Calculated properties

## O interstitial in amorphous In-Ga-Zn-O (In:Ga:Zn = 1:3:6), peroxide-type site, coordination in charge state 0: O_a (Ga 1.88 Å, Zn 2.04 Å), O_b (Ga 1.99 Å, Zn 2.00 Å)
DFT (r2SCAN) results
remark: a learned potential made the glass; not checked against measurements, and a related check on crystals missed; a single hole may be bound too weakly; one site in one model; a lower form of another sort isn't counted
transition level ε(0/-1) measured down from the CBM: 0.66 eV
transition level ε(-1/-2) measured down from the CBM: 1.18 eV
transition level ε(0/-1) measured from the VBM: 0.79 eV
transition level ε(-1/-2) measured from the VBM: 0.28 eV

## N on O's site in amorphous In-Zn oxide (In:Zn = 1:3), at an O site originally bonded to Zn at 1.98 Å, Zn at 2.03 Å, Zn at 2.04 Å, In at 2.06 Å
DFT (r2SCAN) results
remark: a learned potential made the glass; not checked against measurements, and a related check on crystals missed; a single hole may be bound too weakly; one site in one model
transition level ε(+1/0) measured down from the CBM: 0.47 eV
transition level ε(0/-1) measured down from the CBM: 0.19 eV
transition level ε(+1/0) measured from the VBM: 0.37 eV
transition level ε(0/-1) measured from the VBM: 0.65 eV

## N_O in a-In2O3, on a fourfold-coordinated O site with In neighbors at 2.09, 2.14, 2.21 and 2.27 Å in the defect-free host
HISS results
remark: a learned potential made the glass; not checked against measurements, and a related check on crystals missed; one site in one model
transition level ε(+1/-1) measured down from the CBM: 0.75 eV
transition level ε(+1/-1) measured from the VBM: 2.25 eV

## an O vacancy holding one H in amorphous In-Zn oxide (In:Zn = 1:2), mean over sites
HISS results
remark: a learned potential made the glass; not checked against measurements; some of its traps are shallow in r2SCAN, and may ionise in a larger cell
transition level ε(+1/-1) measured down from the CBM: -0.72 eV
trap depth below E_C of the (+1/-1) level, after any downhill migration hop in each charge state: -0.76 eV

## self-trapped holes (a peroxide at charge +2) in amorphous Ga-Zn oxide (Ga:Zn = 1:2), on atoms within a few Å of an O site at the top of the valence band, originally bonded to Zn at 1.89 Å, Zn at 1.94 Å, Zn at 1.96 Å, Zn at 1.97 Å
HSE06 (relaxed in HSE06) results
remark: a learned potential made the glass; not checked against measurements, and a related check on crystals missed; one site in one model
transition level ε(+2/0) measured down from the CBM: 2.46 eV
transition level ε(+2/+1) measured down from the CBM: 2.30 eV
transition level ε(+1/0) measured down from the CBM: 2.62 eV
transition level ε(+2/0) measured from the VBM: 0.31 eV
transition level ε(+2/+1) measured from the VBM: 0.47 eV
transition level ε(+1/0) measured from the VBM: 0.16 eV

## H interstitial in amorphous In-Ga-Zn-O (In:Ga:Zn = 4:1:1), 174-atom supercell, sample 1
HISS results
remark: a learned potential made the glass; not checked against measurements
energy below the CB edge at which the formation energies of the most stable +1 site and the most stable -1 site cross (hydride only for charge -1): -1.04 eV
energy of the conduction band minimum relative to the (+1/-1) transition level, between each charge state's most favourable site: -0.80 eV

## N_O defect in a-In-Ga-O (In/Ga = 2/1), nearest neighbors of the original O atom: Ga (1.85 Å), In (2.17 Å), In (2.18 Å), Ga (2.23 Å)
DFT (r2SCAN) results
remark: a learned potential made the glass; not checked against measurements, and a related check on crystals missed; the RPA puts such levels lower in energy; one site in one model
transition level ε(+1/-1) measured down from the CBM: 0.48 eV

## interstitial O in amorphous InGaZnO4 (cooled at 270 K/ps), at a site where it rests at charge 0 as a peroxide ion, with O bonded to Zn at 1.91 Å, Zn at 1.98 Å, and O bonded to Ga at 1.91 Å, Zn at 2.16 Å
DFT (r2SCAN) results
remark: a learned potential made the glass; not checked against measurements, and a related check on crystals missed; the RPA puts such levels lower in energy; one site in one model
transition level ε(0/-2) measured down from the CBM: 0.93 eV

## F on O's site in amorphous In-Ga-Zn oxide (In:Ga:Zn = 1:1:2), at an O site originally bonded to Zn at 1.93 Å, Zn at 2.01 Å, In at 2.08 Å, Zn at 2.11 Å
DD-PBE0 results
remark: a learned potential made the glass; not checked against measurements; one site in one model
transition level ε(+1/-1) measured down from the CBM: 0.10 eV

## interstitial H in amorphous In-Ga-O with an In/Ga atomic ratio of 3/1, 180-atom supercell, sample 7
DFT (r2SCAN) results
remark: a learned potential made the glass; not checked against measurements; the RPA puts such levels lower in energy
energy below the CB edge at which the formation energies of the most stable +1 site and the most stable -1 site cross (hydride only for charge -1): -1.28 eV

## substitutional N at the O site in a-InGaZnO with In:Ga:Zn = 3:1:1, where the host O had one 1.87 Å bond to Ga and three bonds to In of 2.18, 2.25 and 2.30 Å
DD-PBE0 results
remark: a learned potential made the glass; not checked against measurements, and a related check on crystals missed; a single hole may be bound too weakly; one site in one model
transition level ε(+1/0) measured down from the CBM: 1.25 eV
transition level ε(0/-1) measured down from the CBM: 1.36 eV
transition level ε(+1/0) measured from the VBM: 1.75 eV
transition level ε(0/-1) measured from the VBM: 1.65 eV

## N on O's site in amorphous In-Ga oxide (In:Ga = 1:2), at an O site originally bonded to Ga at 1.93 Å, Ga at 1.95 Å, Ga at 1.97 Å, In at 2.15 Å
HISS results
remark: a learned potential made the glass; not checked against measurements, and a related check on crystals missed; a single hole may be bound too weakly; one site in one model; may include the glass's own relaxation; includes a lasting rearrangement of the glass
transition level ε(+1/0) measured down from the CBM: 1.37 eV
transition level ε(0/-1) measured down from the CBM: 0.94 eV
transition level ε(+1/0) measured from the VBM: 2.58 eV
transition level ε(0/-1) measured from the VBM: 3.01 eV